DFT results

binary-encounter-Bethe (BEB) theory on Hartree-Fock orbitals with an ωB97M-V threshold run on gaseous Se(SiH3), name: (silyl)selenium (remark: not checked against measurements) finished: total electron-impact ionization cross section at 70 eV = 8.43 Å², total electron-impact ionization cross section at 100 eV = 7.76 Å², total electron-impact ionization cross section at 200 eV = 5.68 Å², total electron-impact ionization cross section at 500 eV = 3.12 Å², total electron-impact ionization cross section at 1000 eV = 1.84 Å²
binary-encounter-Bethe (BEB) theory on Hartree-Fock orbitals with an ωB97M-V threshold run on gaseous AlH2(nBu), name: butyldihydridoaluminium (remark: not checked against measurements) finished: total electron-impact ionization cross section at 70 eV = 14.5 Å², total electron-impact ionization cross section at 100 eV = 13.9 Å², total electron-impact ionization cross section at 200 eV = 10.7 Å², total electron-impact ionization cross section at 500 eV = 6.15 Å², total electron-impact ionization cross section at 1000 eV = 3.70 Å²
binary-encounter-Bethe (BEB) theory on Hartree-Fock orbitals with an ωB97M-V threshold run on gaseous MnBr(CO)5, name: bromopentacarbonylmanganese (remark: not checked against measurements; its ionization threshold is unsure; Hartree-Fock's electronic state may differ from DFT's) finished: total electron-impact ionization cross section at 70 eV = 18.9 Å², total electron-impact ionization cross section at 100 eV = 19.3 Å², total electron-impact ionization cross section at 200 eV = 16.5 Å², total electron-impact ionization cross section at 500 eV = 10.3 Å², total electron-impact ionization cross section at 1000 eV = 6.45 Å²
binary-encounter-Bethe (BEB) theory on Hartree-Fock orbitals with an ωB97M-V threshold run on gaseous Co(NH2)2, name: diamidocobalt (remark: not checked against measurements; its ionization threshold is unsure; Hartree-Fock's electronic state may differ from DFT's) finished: total electron-impact ionization cross section at 70 eV = 8.34 Å², total electron-impact ionization cross section at 100 eV = 8.36 Å², total electron-impact ionization cross section at 200 eV = 7.09 Å², total electron-impact ionization cross section at 500 eV = 4.49 Å², total electron-impact ionization cross section at 1000 eV = 2.83 Å²
binary-encounter-Bethe (BEB) theory on Hartree-Fock orbitals with an ωB97M-V threshold run on gaseous VO(OiPr)2, name: diisopropoxooxovanadium (remark: not checked against measurements; Hartree-Fock's electronic state may differ from DFT's) finished: total electron-impact ionization cross section at 70 eV = 22.0 Å², total electron-impact ionization cross section at 100 eV = 22.1 Å², total electron-impact ionization cross section at 200 eV = 18.4 Å², total electron-impact ionization cross section at 500 eV = 11.2 Å², total electron-impact ionization cross section at 1000 eV = 6.88 Å²
binary-encounter-Bethe (BEB) theory on Hartree-Fock orbitals with an ωB97M-V threshold run on gaseous MoCl2Br2, name: dibromodichloromolybdenum (remark: not checked against measurements; Hartree-Fock's electronic state may differ from DFT's) finished: total electron-impact ionization cross section at 70 eV = 17.4 Å², total electron-impact ionization cross section at 100 eV = 16.6 Å², total electron-impact ionization cross section at 200 eV = 12.9 Å², total electron-impact ionization cross section at 500 eV = 7.42 Å², total electron-impact ionization cross section at 1000 eV = 4.46 Å²
binary-encounter-Bethe (BEB) theory on Hartree-Fock orbitals with an ωB97M-V threshold run on gaseous IrMe, name: methyliridium (remark: not checked against measurements; Hartree-Fock's electronic state may differ from DFT's) finished: total electron-impact ionization cross section at 70 eV = 9.48 Å², total electron-impact ionization cross section at 100 eV = 9.13 Å², total electron-impact ionization cross section at 200 eV = 7.22 Å², total electron-impact ionization cross section at 500 eV = 4.25 Å², total electron-impact ionization cross section at 1000 eV = 2.58 Å²
binary-encounter-Bethe (BEB) theory on Hartree-Fock orbitals with an ωB97M-V threshold run on gaseous GaH3(PMe3), name: trihydrido(trimethylphosphine)gallium (remark: not checked against measurements) finished: total electron-impact ionization cross section at 70 eV = 16.6 Å², total electron-impact ionization cross section at 100 eV = 15.9 Å², total electron-impact ionization cross section at 200 eV = 12.4 Å², total electron-impact ionization cross section at 500 eV = 7.33 Å², total electron-impact ionization cross section at 1000 eV = 4.49 Å²
binary-encounter-Bethe (BEB) theory on Hartree-Fock orbitals with an ωB97M-V threshold run on gaseous Ru(CO)4(PF3), name: tetracarbonyl(trifluorophosphine)ruthenium (remark: not checked against measurements; Hartree-Fock's electronic state may differ from DFT's) finished: total electron-impact ionization cross section at 70 eV = 18.2 Å², total electron-impact ionization cross section at 100 eV = 19.1 Å², total electron-impact ionization cross section at 200 eV = 16.9 Å², total electron-impact ionization cross section at 500 eV = 10.8 Å², total electron-impact ionization cross section at 1000 eV = 6.79 Å²
binary-encounter-Bethe (BEB) theory on Hartree-Fock orbitals with an ωB97M-V threshold run on gaseous SiMe2(NH2)2, name: diaminodimethylsilane (remark: not checked against measurements) finished: total electron-impact ionization cross section at 70 eV = 14.0 Å², total electron-impact ionization cross section at 100 eV = 13.6 Å², total electron-impact ionization cross section at 200 eV = 10.8 Å², total electron-impact ionization cross section at 500 eV = 6.30 Å², total electron-impact ionization cross section at 1000 eV = 3.81 Å²
binary-encounter-Bethe (BEB) theory on Hartree-Fock orbitals with an ωB97M-V threshold run on gaseous SeMe, name: methylselenium (remark: not checked against measurements) finished: total electron-impact ionization cross section at 70 eV = 7.25 Å², total electron-impact ionization cross section at 100 eV = 6.79 Å², total electron-impact ionization cross section at 200 eV = 5.10 Å², total electron-impact ionization cross section at 500 eV = 2.86 Å², total electron-impact ionization cross section at 1000 eV = 1.71 Å²
binary-encounter-Bethe (BEB) theory on Hartree-Fock orbitals with an ωB97M-V threshold run on gaseous H2NO, name: aminoxyl radical (remark: not checked against measurements) finished: total electron-impact ionization cross section at 70 eV = 3.81 Å², total electron-impact ionization cross section at 100 eV = 3.91 Å², total electron-impact ionization cross section at 200 eV = 3.34 Å², total electron-impact ionization cross section at 500 eV = 2.08 Å², total electron-impact ionization cross section at 1000 eV = 1.29 Å²
binary-encounter-Bethe (BEB) theory on Hartree-Fock orbitals with an ωB97M-V threshold run on gaseous GeH2Et2, name: diethylgermane (remark: not checked against measurements) finished: total electron-impact ionization cross section at 70 eV = 15.2 Å², total electron-impact ionization cross section at 100 eV = 14.6 Å², total electron-impact ionization cross section at 200 eV = 11.3 Å², total electron-impact ionization cross section at 500 eV = 6.50 Å², total electron-impact ionization cross section at 1000 eV = 3.91 Å²
binary-encounter-Bethe (BEB) theory on Hartree-Fock orbitals with an ωB97M-V threshold run on gaseous Ge(SiH3)2, name: bis(silyl)germanium (remark: not checked against measurements) finished: total electron-impact ionization cross section at 70 eV = 13.0 Å², total electron-impact ionization cross section at 100 eV = 11.8 Å², total electron-impact ionization cross section at 200 eV = 8.50 Å², total electron-impact ionization cross section at 500 eV = 4.62 Å², total electron-impact ionization cross section at 1000 eV = 2.71 Å²
binary-encounter-Bethe (BEB) theory on Hartree-Fock orbitals with an ωB97M-V threshold run on gaseous PtH2, name: platinum dihydride (remark: not checked against measurements; Hartree-Fock's electronic state may differ from DFT's) finished: total electron-impact ionization cross section at 70 eV = 7.43 Å², total electron-impact ionization cross section at 100 eV = 7.22 Å², total electron-impact ionization cross section at 200 eV = 5.80 Å², total electron-impact ionization cross section at 500 eV = 3.47 Å², total electron-impact ionization cross section at 1000 eV = 2.12 Å²
binary-encounter-Bethe (BEB) theory on Hartree-Fock orbitals with an ωB97M-V threshold run on gaseous SiHBrI, name: bromoiodosilyl radical (remark: not checked against measurements) finished: total electron-impact ionization cross section at 70 eV = 12.5 Å², total electron-impact ionization cross section at 100 eV = 11.5 Å², total electron-impact ionization cross section at 200 eV = 8.37 Å², total electron-impact ionization cross section at 500 eV = 4.60 Å², total electron-impact ionization cross section at 1000 eV = 2.71 Å²
binary-encounter-Bethe (BEB) theory on Hartree-Fock orbitals with an ωB97M-V threshold run on gaseous MoCl3(NH2), name: amidotrichloromolybdenum (remark: not checked against measurements; Hartree-Fock's electronic state may differ from DFT's) finished: total electron-impact ionization cross section at 70 eV = 15.5 Å², total electron-impact ionization cross section at 100 eV = 15.1 Å², total electron-impact ionization cross section at 200 eV = 12.0 Å², total electron-impact ionization cross section at 500 eV = 7.02 Å², total electron-impact ionization cross section at 1000 eV = 4.25 Å²
binary-encounter-Bethe (BEB) theory on Hartree-Fock orbitals with an ωB97M-V threshold run on gaseous FeCp(OH), name: (cyclopentadienyl)(hydroxo)iron (remark: not checked against measurements; its ionization threshold is unsure; Hartree-Fock's electronic state may differ from DFT's) finished: total electron-impact ionization cross section at 70 eV = 15.1 Å², total electron-impact ionization cross section at 100 eV = 15.1 Å², total electron-impact ionization cross section at 200 eV = 12.5 Å², total electron-impact ionization cross section at 500 eV = 7.66 Å², total electron-impact ionization cross section at 1000 eV = 4.75 Å²
binary-encounter-Bethe (BEB) theory on Hartree-Fock orbitals with an ωB97M-V threshold run on gaseous SiMe3(NHSiMe3), name: hexamethyldisilazane (HMDS) (remark: not checked against measurements) finished: total electron-impact ionization cross section at 70 eV = 25.7 Å², total electron-impact ionization cross section at 100 eV = 24.9 Å², total electron-impact ionization cross section at 200 eV = 19.4 Å², total electron-impact ionization cross section at 500 eV = 11.2 Å², total electron-impact ionization cross section at 1000 eV = 6.77 Å²
binary-encounter-Bethe (BEB) theory on Hartree-Fock orbitals with an ωB97M-V threshold run on gaseous V(iPr)Cl3, name: trichloro(isopropyl)vanadium (remark: not checked against measurements; Hartree-Fock's electronic state may differ from DFT's) finished: total electron-impact ionization cross section at 70 eV = 20.2 Å², total electron-impact ionization cross section at 100 eV = 19.6 Å², total electron-impact ionization cross section at 200 eV = 15.5 Å², total electron-impact ionization cross section at 500 eV = 9.11 Å², total electron-impact ionization cross section at 1000 eV = 5.52 Å²
binary-encounter-Bethe (BEB) theory on Hartree-Fock orbitals with an ωB97M-V threshold run on gaseous W(O)Me, name: methyloxotungsten (remark: not checked against measurements; Hartree-Fock's electronic state may differ from DFT's) finished: total electron-impact ionization cross section at 70 eV = 9.16 Å², total electron-impact ionization cross section at 100 eV = 8.98 Å², total electron-impact ionization cross section at 200 eV = 7.26 Å², total electron-impact ionization cross section at 500 eV = 4.34 Å², total electron-impact ionization cross section at 1000 eV = 2.65 Å²
binary-encounter-Bethe (BEB) theory on Hartree-Fock orbitals with an ωB97M-V threshold run on gaseous WHF4, name: tetrafluorohydridotungsten (remark: not checked against measurements; Hartree-Fock's electronic state may differ from DFT's) finished: total electron-impact ionization cross section at 70 eV = 7.04 Å², total electron-impact ionization cross section at 100 eV = 7.63 Å², total electron-impact ionization cross section at 200 eV = 7.10 Å², total electron-impact ionization cross section at 500 eV = 4.74 Å², total electron-impact ionization cross section at 1000 eV = 3.03 Å²
binary-encounter-Bethe (BEB) theory on Hartree-Fock orbitals with an ωB97M-V threshold run on gaseous phenol (remark: not checked against measurements) finished: total electron-impact ionization cross section at 70 eV = 13.9 Å², total electron-impact ionization cross section at 100 eV = 13.7 Å², total electron-impact ionization cross section at 200 eV = 11.0 Å², total electron-impact ionization cross section at 500 eV = 6.55 Å², total electron-impact ionization cross section at 1000 eV = 3.99 Å²
binary-encounter-Bethe (BEB) theory on Hartree-Fock orbitals with an ωB97M-V threshold run on gaseous Se(vinyl), name: vinylselenium (remark: not checked against measurements) finished: total electron-impact ionization cross section at 70 eV = 8.87 Å², total electron-impact ionization cross section at 100 eV = 8.38 Å², total electron-impact ionization cross section at 200 eV = 6.37 Å², total electron-impact ionization cross section at 500 eV = 3.62 Å², total electron-impact ionization cross section at 1000 eV = 2.16 Å²
binary-encounter-Bethe (BEB) theory on Hartree-Fock orbitals with an ωB97M-V threshold run on gaseous Y(SMe)3, name: tris(methanethiolato)yttrium (remark: not checked against measurements; Hartree-Fock's electronic state may differ from DFT's) finished: total electron-impact ionization cross section at 70 eV = 24.2 Å², total electron-impact ionization cross section at 100 eV = 22.8 Å², total electron-impact ionization cross section at 200 eV = 17.4 Å², total electron-impact ionization cross section at 500 eV = 9.89 Å², total electron-impact ionization cross section at 1000 eV = 5.92 Å²
binary-encounter-Bethe (BEB) theory on Hartree-Fock orbitals with an ωB97M-V threshold run on gaseous C2F3Cl, name: chlorotrifluoroethylene (remark: not checked against measurements) finished: total electron-impact ionization cross section at 70 eV = 8.11 Å², total electron-impact ionization cross section at 100 eV = 8.48 Å², total electron-impact ionization cross section at 200 eV = 7.46 Å², total electron-impact ionization cross section at 500 eV = 4.77 Å², total electron-impact ionization cross section at 1000 eV = 3.00 Å²
binary-encounter-Bethe (BEB) theory on Hartree-Fock orbitals with an ωB97M-V threshold run on gaseous ZnMe(SiMe3), name: methyl(trimethylsilyl)zinc (remark: not checked against measurements) finished: total electron-impact ionization cross section at 70 eV = 18.4 Å², total electron-impact ionization cross section at 100 eV = 17.7 Å², total electron-impact ionization cross section at 200 eV = 14.0 Å², total electron-impact ionization cross section at 500 eV = 8.35 Å², total electron-impact ionization cross section at 1000 eV = 5.14 Å²
binary-encounter-Bethe (BEB) theory on Hartree-Fock orbitals with an ωB97M-V threshold run on gaseous RuI2(CO)4, name: tetracarbonyldiiodoruthenium (remark: not checked against measurements; Hartree-Fock's electronic state may differ from DFT's) finished: total electron-impact ionization cross section at 70 eV = 24.0 Å², total electron-impact ionization cross section at 100 eV = 23.3 Å², total electron-impact ionization cross section at 200 eV = 18.7 Å², total electron-impact ionization cross section at 500 eV = 11.1 Å², total electron-impact ionization cross section at 1000 eV = 6.81 Å²
binary-encounter-Bethe (BEB) theory on Hartree-Fock orbitals with an ωB97M-V threshold run on gaseous CHBrI, name: bromoiodomethyl radical (remark: not checked against measurements) finished: total electron-impact ionization cross section at 70 eV = 11.2 Å², total electron-impact ionization cross section at 100 eV = 10.4 Å², total electron-impact ionization cross section at 200 eV = 7.75 Å², total electron-impact ionization cross section at 500 eV = 4.32 Å², total electron-impact ionization cross section at 1000 eV = 2.57 Å²
binary-encounter-Bethe (BEB) theory on Hartree-Fock orbitals with an ωB97M-V threshold run on gaseous PH2Et, name: ethylphosphine (remark: not checked against measurements) finished: total electron-impact ionization cross section at 70 eV = 9.84 Å², total electron-impact ionization cross section at 100 eV = 9.39 Å², total electron-impact ionization cross section at 200 eV = 7.21 Å², total electron-impact ionization cross section at 500 eV = 4.11 Å², total electron-impact ionization cross section at 1000 eV = 2.46 Å²
binary-encounter-Bethe (BEB) theory on Hartree-Fock orbitals with an ωB97M-V threshold run on gaseous Zn(OSiH3), name: (siloxo)zinc (remark: not checked against measurements) finished: total electron-impact ionization cross section at 70 eV = 8.21 Å², total electron-impact ionization cross section at 100 eV = 8.08 Å², total electron-impact ionization cross section at 200 eV = 6.68 Å², total electron-impact ionization cross section at 500 eV = 4.21 Å², total electron-impact ionization cross section at 1000 eV = 2.66 Å²
binary-encounter-Bethe (BEB) theory on Hartree-Fock orbitals with an ωB97M-V threshold run on gaseous Ga(O)Me, name: methyloxogallium (remark: not checked against measurements) finished: total electron-impact ionization cross section at 70 eV = 7.71 Å², total electron-impact ionization cross section at 100 eV = 7.65 Å², total electron-impact ionization cross section at 200 eV = 6.37 Å², total electron-impact ionization cross section at 500 eV = 4.01 Å², total electron-impact ionization cross section at 1000 eV = 2.53 Å²